Calculations on a Co_{Hf} center in ordered Hf₀.₅Zr₀.₅O₂ [Pc, monoclinic] (polar orthorhombic phase, Hf and Zr in alternate (001) planes, charge -3, spin 1, about C1 symmetry, nucleus: O with 2 Zr at 1.97 to 2.04 Å, 1 Co at 2.02 Å and 1 Hf at 2.88 Å, 2.02 Å from the atom with the most spin) with PBEsol on HSE06 geometries yield a ¹⁷O A_iso of -11.4 MHz, an anisotropic ¹⁷O hyperfine coupling constant b (A∥ = a + 2b) of -2.95 MHz and a net unpaired spin inside the atomic Voronoi polyhedron of 0.021 electrons.

With hybrid DFT (HSE06), we obtain for the Y_{Hf}–Hᵢ complex in hafnon (HfSiO₄) (charge -1, spin 1/2, about C1 symmetry, nucleus: O with 1 Si at 1.64 Å and 2 Hf at 2.12 to 2.28 Å, 2.02 Å from the atom with the most spin) (remark: this charge is never the stable one) a ¹⁷O A_iso of -37.3 MHz, an anisotropic ¹⁷O hyperfine coupling constant b (A∥ = a + 2b) of -13.6 MHz, a quadrupolar coupling constant χ of oxygen-17 of -2.73 MHz, a nuclear quadrupole coupling asymmetry η of 0.70, a net unpaired spin inside the atomic Voronoi polyhedron of 0.075 electrons and a s-orbital spin population in the atom's PAW sphere of 0.005 electrons.

Calculations on Au on Ga's site in β-Ga2O3 [C2/m] (charge +1, spin 1/2, on the Ga site with 6 O at a mean 2.00 Å, about C1 symmetry, nucleus: O with 3 Ga at 1.92 to 2.15 Å and 1 Au at 2.03 Å, 2.03 Å from the atom with the most spin) with DD-PBE0 on HSE06 geometries yield a ¹⁷O A_iso of -13.0 MHz, an anisotropic ¹⁷O hyperfine coupling constant b (A∥ = a + 2b) of -5.55 MHz, a quadrupolar coupling constant χ of oxygen-17 of -5.87 MHz and a net unpaired spin inside the atomic Voronoi polyhedron of 0.028 electrons.

With DD-PBE0 on HSE06 geometries, we obtain for a Bi_{Zr} center in m-ZrO₂ (charge 0, spin 1/2, about C1 symmetry, nucleus: O with 3 Zr at 2.16 to 2.27 Å and 1 Bi at 2.28 Å, 2.28 Å from the atom with the most spin) (remark: this charge is never the stable one) a ¹⁷O A_iso of -25.0 MHz, an anisotropic ¹⁷O hyperfine coupling constant b (A∥ = a + 2b) of -15.9 MHz, a quadrupolar coupling constant χ of oxygen-17 of -2.07 MHz and a net unpaired spin inside the atomic Voronoi polyhedron of 0.098 electrons.

Calculations on the N_{O}–Hᵢ complex in θ-Al₂O₃ (charge +1, spin 1/2, on the O site with 3 Al at a mean 1.79 Å, about C1 symmetry, nucleus: O with 3 Al at 1.75 to 1.88 Å, 2.84 Å from the atom with the most spin) with PBEsol on HSE06 geometries (remark: this charge is never the stable one) yield a ¹⁷O A_iso of -1.20 MHz, an anisotropic ¹⁷O hyperfine coupling constant b (A∥ = a + 2b) of -2.94 MHz, a quadrupolar coupling constant χ of oxygen-17 of 2.73 MHz and a net unpaired spin inside the atomic Voronoi polyhedron of 0.016 electrons.

Calculations on a Rh_{Hf} center in m-HfO₂ (charge +1, spin 1, about C1 symmetry, nucleus: O with 1 Rh at 2.03 Å and 3 Hf at 2.17 to 2.30 Å, 2.03 Å from the atom with the most spin) with hybrid DFT (HSE06) yield a ¹⁷O A_iso of 0.21 MHz, an anisotropic ¹⁷O hyperfine coupling constant b (A∥ = a + 2b) of 2.56 MHz, a quadrupolar coupling constant χ of oxygen-17 of -4.59 MHz, a nuclear quadrupole coupling asymmetry η of 0.16, a net unpaired spin inside the atomic Voronoi polyhedron of 0.037 electrons and an integrated p spin density inside the atomic PAW sphere of 0.025 electrons.

Calculations on an As_{Ge} center in rutile GeO₂ [P4₂/mnm, tetragonal] (charge 0, spin 1/2, about D2h symmetry, nucleus: O with 3 Ge at 1.88 to 1.89 Å, 4.35 Å from the atom with the most spin, mean of 2 alike) with hybrid DFT (HSE06) (remark: this charge is never the stable one) yield a ¹⁷O A_iso of -18.5 MHz, an anisotropic ¹⁷O hyperfine coupling constant b (A∥ = a + 2b) of -1.73 MHz, a quadrupolar coupling constant χ of oxygen-17 of 7.97 MHz, a nuclear quadrupole coupling asymmetry η of 0.05, a net unpaired spin inside the atomic Voronoi polyhedron of 0.011 electrons and a s-orbital spin population in the atom's PAW sphere of 0.002 electrons.

With r2SCAN on HSE06 geometries, we obtain for a Co_{Ti} center in anatase TiO₂ [I4₁/amd, tetragonal] (charge +2, spin 3/2, about C1 symmetry, nucleus: O with 1 Co at 1.78 Å and 2 Ti at 2.20 to 2.38 Å, 1.78 Å from the atom with the most spin) (remark: a lower, rearranged state exists; in a test radical the isotropic part was over 25% off the all-electron value) a ¹⁷O A_iso of -31.4 MHz and an anisotropic ¹⁷O hyperfine coupling constant b (A∥ = a + 2b) of -32.0 MHz.

Calculations on the O_{C}–Ti_{Si} complex in 4H-SiC (4H polytype, charge +1, spin 1/2, on the hexagonal site of C and the quasi-cubic site of Si, about Cs symmetry, nucleus: O with 3 Si at 1.90 to 1.92 Å and 1 Ti at 2.13 Å, part of the defect, 2.13 Å from the atom with the most spin) with PBEsol on HSE06 geometries yield a ¹⁷O A_iso of -10.9 MHz, an anisotropic ¹⁷O hyperfine coupling constant b (A∥ = a + 2b) of -3.10 MHz, a quadrupolar coupling constant χ of oxygen-17 of 3.72 MHz and a net unpaired spin inside the atomic Voronoi polyhedron of 0.041 electrons.

Calculations on the Mg_{Si}–Naᵢ complex in low quartz (SiO₂) (charge 0, spin 1/2, about C1 symmetry, nucleus: O with 1 Si at 1.61 Å, 1 Mg at 1.92 Å and 1 Na at 2.43 Å, 2.34 Å from the atom with the most spin) with PBEsol on HSE06 geometries yield a ¹⁷O A_iso of -29.2 MHz, an anisotropic ¹⁷O hyperfine coupling constant b (A∥ = a + 2b) of -61.1 MHz, a quadrupolar coupling constant χ of oxygen-17 of -5.39 MHz and a net unpaired spin inside the atomic Voronoi polyhedron of 0.398 electrons.